Simulation summary

We ran r2SCAN on Ta2Ru3Pd3 (space group Pmmm, orthorhombic) and found that its reflectivity at 450 nm is 62 %, its reflectivity at 550 nm is 62 %, its reflectivity at 633 nm is 62 % and its reflectivity at 650 nm is 62 %. We ran r2SCAN on Ca2PdO3 (space group Immm) and found that its effective electron mass in the b direction is 0.19 m_0, its electron effective mass along [001] is 2.2 m_0 and its electron effective mass along the a axis is 6.6 m_0. We ran r²SCAN+U on Ca2NiTiO6 (space group R-3, rhombohedral) and found that its E(VB) − E(VB−1) is 0.07 eV. When Ni5Nb(PO4)6 (space group R3, rhombohedral) is calculated with r²SCAN+U, the largest spin magnetic moment in an atom-centered sphere is 1.83 Bohr magnetons. When HoMgIn (space group P-62m) is calculated with r2SCAN, the Ho 5d PDOS per atom integrated over occupied states is 2.1, the centroid of the occupied Ho 5d PDOS (EF = 0) is -1.89 eV, the In 5s PDOS per atom integrated over occupied states is 1.3, the centroid of the occupied In 5s PDOS (EF = 0) is -6.07 eV, the In 5p PDOS per atom integrated over occupied states is 3.2 and the centroid of the occupied In 5p PDOS (EF = 0) is -2.05 eV. When V16SiC4 (space group C2/m) is calculated with r2SCAN, the real part of the relative permittivity at 633 nm is 1.9 and the Im(ε) at 633 nm is 28. When La2Y3Sn2 (space group C2/m, monoclinic) is calculated with r2SCAN, the Y-site μ_spin magnitude (incl. SOC) is 0.29 Bohr magnetons. When ScAuGe (space group Pnma, orthorhombic) is calculated with r2SCAN, the minimum Au–Ge interatomic distance is 2.56 angstrom and the minimum Sc–Ge interatomic distance is 2.79 angstrom.